compound	case	theory	minimum adsorbate–surface O–Ru distance [Å]	length of the C–H bond in the adsorbed state [Å]	length of the C–O bond in the adsorbed state [Å]	length of the O–H bond in the adsorbed state [Å]
CH3OH adsorbed on the (10-15) surface of ruthenium precovered with 1.2 dmbd per nm²	1.69 nm² cell, dmbd: 2,3-dimethylbutadiene	rev-vdW-DF2	2.23	1.10	1.45	1.00